Computed values

## VW2Cr3 (P4/mmm, no. 123), (110) surface plane, slab thickness = 6.3 Å
GGA-PBEsol results
density of states within about 0.2 eV of the Fermi energy: 1.224 states/eV per atom